DFT results

[r2SCAN+U] zinc nickel fluoride (ZnNiF₅) (space group C2/c): formation enthalpy = -2.14 eV atom⁻¹
[r2SCAN] barium scandium tin oxide (Ba₂Sc₂Sn₂O) (space group I4/mmm): Ba 5d partial density of states at the Fermi level per eV per Ba atom = 0.003, Sc 3d partial density of states at the Fermi level per eV per Sc atom = 0.014, Sn 5s partial density of states at the Fermi level per eV per Sn atom = 0.00, Sn 5p partial density of states at the Fermi level per eV per Sn atom = 0.008, O 2p partial density of states at the Fermi level per eV per O atom = 0.001
[r2SCAN] Fr₃Sb₂Br₉ (space group P3̄m1): non-SOC r2SCAN band gap = 2.07 eV
[r2SCAN] Fe2HfSb (space group Fm-3m): formation enthalpy = -0.09 eV atom⁻¹
[r2SCAN] intermetallic Ca₅Ga (space group P4/mmm): spectral width of the indefinite-permittivity range = 0.00 eV, mean imaginary dielectric constant ε₂ due to interband transitions at wavelengths of 800 to 2500 nm = 26
[r2SCAN] intermetallic MgIrAl (space group P6̄2m): volume = 16.2 Å^3/atom
[r2SCAN+rVV10] C₁₁H₁₅Cl₂NO₂ (space group P2₁): volume = 9.8 Å^3/atom
[r2SCAN] NiCu2Al4 (space group I4/mmm): formation enthalpy = -0.30 eV atom⁻¹
[r2SCAN+rVV10] cesium barium bismuth iodide (CsBaBiI₆) (space group P312): formation enthalpy = -1.26 eV atom⁻¹
[r2SCAN] intermetallic FeCo₃Al₂ (space group P4/mmm): ρλ product along the least favorable axis = 17.2 ×10⁻¹⁶ Ω m², spin polarization of the current = 74 %
[r2SCAN] intermetallic SrIr₂Ga₅ (space group Immm): 11 component of the elastic stiffness tensor in Voigt notation = 92.7 GPa, 12 component of the elastic stiffness tensor in Voigt notation = 59.7 GPa, 13 component of the elastic stiffness tensor in Voigt notation = 40.9 GPa, 22 component of the elastic stiffness tensor in Voigt notation = 122 GPa, 23 component of the elastic stiffness tensor in Voigt notation = 58.3 GPa, 33 component of the elastic stiffness tensor in Voigt notation = 132 GPa
[r2SCAN] intermetallic MnPd₃Cu (space group C2/c): Cu quadrupolar coupling magnitude = 9.96 MHz, highest ν_NQR(Cu) = 4.99 MHz
[r2SCAN+U] NiNpSn2O8 (space group Cmmm): total magnetic moment per atom = 0.00 μB per atom
[r2SCAN] YRuGa4 (space group Pmma), 99Ru Mössbauer spectrum: Ru IS vs. Ru metal = -0.35 mm/s, Mössbauer quadrupole coupling of ruthenium = 0.10 mm/s, electric field gradient Vzz at Ru = 1.23 ×10²¹ V/m², Ru-site field-gradient asymmetry parameter = 0.05
[r2SCAN+U] Cs₂Pu₃O₈(SeO₃)₂ (space group P1̄): dNN(Se–O) = 1.69 angstrom, dNN(Pu–O) = 1.76 angstrom, dNN(Cs–O) = 3.02 angstrom
[r2SCAN] Mg2Ni2Al3 (space group C2/m): ρλ product along the least favorable axis = 24.1 ×10⁻¹⁶ Ω m²
[r2SCAN+rVV10] C₂H₄N₃O₄PZn (space group Pca2₁): in-plane conduction-band effective mass = 2.7 m₀, conduction-band density-of-states effective mass = 1.8 m₀, effective density of states in the conduction band at 300 K = 6.2e+19 cm⁻³, energy offset of the second conduction band from the first = 0.00 eV, hole eff. mass = 7.4 m₀, hole eff. mass (in-plane) = 7.2 m₀
[r2SCAN] intermetallic CaCu₂Al₂ (space group P4/nmm): dNN(Cu–Al) = 2.43 angstrom, dNN(Ca–Cu) = 3.19 angstrom
[r2SCAN] CsCl-type nickel monoaluminide: CIELAB lightness L* = 66, redness (a*) = 1, colour coordinate b* = -17, C* = 17
[r2SCAN+rVV10] silver bismuth tin selenide (AgBiSnSe₄) (space group Imma): bulk elastic modulus = 56 GPa
[r2SCAN] thorium cobalt carbide (ThCoC₂) (space group Amm2): 44 component of the elastic stiffness tensor in Voigt notation = 130 GPa, 55 component of the elastic stiffness tensor in Voigt notation = 91.6 GPa, 66 component of the elastic stiffness tensor in Voigt notation = 90.8 GPa
[r2SCAN] TiTa3Nb4 (space group P4/mmm): reflectance (λ = 450 nm) = 49 %, reflectance (λ = 550 nm) = 45 %, reflectance (λ = 633 nm) = 53 %, reflectance (λ = 650 nm) = 56 %
[r2SCAN] Y4Pd2Zn (space group R-3m): 400–700 nm absorption cross section per volume of a sphere in water in the small-particle limit = 32 μm²/μm³, 700–1350 nm absorption cross section per volume of a sphere in water in the small-particle limit = 6.5 μm²/μm³
[r2SCAN] intermetallic VNi₅Pd₂ (space group Pbam): computed energy gap = 0.00 eV
[r2SCAN+U] calcium iron oxide (Ca₂FeO₄) (space group I4₁/acd): dNN(Fe–O) = 1.88 angstrom, dNN(Ca–O) = 2.27 angstrom
[r2SCAN+rVV10] Ca2Au2BiSb (space group Pm): Ca 3d partial density of states at the Fermi level per eV per Ca atom = 0.016, Au 5d partial density of states at the Fermi level per eV per Au atom = 0.005, Bi 6s partial density of states at the Fermi level per eV per Bi atom = 0.010, Bi 6p partial density of states at the Fermi level per eV per Bi atom = 0.034, Sb 5s partial density of states at the Fermi level per eV per Sb atom = 0.006, Sb 5p partial density of states at the Fermi level per eV per Sb atom = 0.034
[r2SCAN] potassium calcium vanadium oxide (K₂CaV₂O₇) (space group P1̄): G = 22.8 GPa, Young modulus = 55.9 GPa, Poisson's ratio = 0.23, density = 2.87 g/cm^3, K = 31.5 GPa, elastic anisotropy index Aᵁ = 1.2
[r2SCAN with spin–orbit coupling] rubidium scandium indium sulfide (RbSc₂InS₄) (space group P6̄m2): SOC-induced valence-band spin splitting = 0.00 meV, conduction-band spin splitting = 0.00 meV, conduction band spin splitting parameter αc = 0.07 eV Å
[r2SCAN shifted to the HSE06 gap with spin–orbit coupling] lead yttrium indium bromide (PbYInBr₆) (space group P3̄1c): static index of refraction (electronic only) = 2.07, electronic dielectric constant = 4.27, index of refraction at 589 nm = 2.18, Δn (long-wavelength limit) = 0.051, refractive-index anisotropy at 589 nm = 0.059, Abbe no. = 11
[r2SCAN] intermetallic MnCo₅Zn₆ (space group Immm): mean Mn Bader volume = 11.9 Å3, mean Co Bader volume = 12.5 Å3, mean Zn Bader volume = 12.4 Å3
[r2SCAN] niobium nickel aluminum nitride (Nb₃NiAl₂N) (space group Fd3̄m): dNN(Nb–N) = 2.16 angstrom, dNN(Ni–Al) = 2.49 angstrom
[r2SCAN] Zr2FeRu (space group P4/mmm): volume = 16.8 Å^3/atom